Simulation summary

Y₂Sc₃ (#139), tungsten substituting for scandium (next to 8 Sc and 4 Y), substituted fraction x = 1/15 | HSE | density of states within about 0.4 eV of the Fermi energy: 1.235 states/eV per atom
ZrTiSb₂ (#4), neutral zirconium on the antimony site (next to 6 Sb, 3 Ti and 4 Zr), periodic cell with 32 atoms | r²SCAN+SOC | density of states within about 0.4 eV of the Fermi energy: 0.621 states/eV per atom
Ti₄NbGa₃ (#140) | r²SCAN | density of states within about 0.4 eV of the Fermi energy: 0.732 states/eV per atom | spin polarization around the Fermi energy: -5.65 % | largest single-site spin moment (m_max): 0.597 Bohr magnetons
TiCo₄Pt (#216), nickel substituting for cobalt, substituted fraction x = 1/16 | GGA-PBEsol | density of states within about 0.4 eV of the Fermi energy: 1.300 states/eV per atom | spin polarization around the Fermi energy: -58.48 % | net spin magnetization integrated over the cell: 20.73 Bohr magnetons | largest single-site spin moment (m_max): 1.496 Bohr magnetons
ZrPtSe₂Te₂ (#164), neutral selenium on the tellurium site, periodic cell with 24 atoms | HSE | density of states within about 0.4 eV of the Fermi energy: 0.189 states/eV per atom
bcc gold | r²SCAN+SOC | density of states within about 0.4 eV of the Fermi energy: 0.280 states/eV per atom
tantalum disilicide (#153), antimony substituting for tantalum, substituted fraction x = 1/9 | SCAN | density of states within about 0.4 eV of the Fermi energy: 0.294 states/eV per atom
PtCu₃ (#139), palladium substituting for copper (site 2 of 2), substituted fraction x = 1/24 | r²SCAN | density of states within about 0.4 eV of the Fermi energy: 0.388 states/eV per atom